DFT results

r²SCAN run on ZrTaTi2Si4 (Pmmm), at 6 GPa finished: electronic density of states near the Fermi level (within about 0.2 eV) = 0.477 states/eV per atom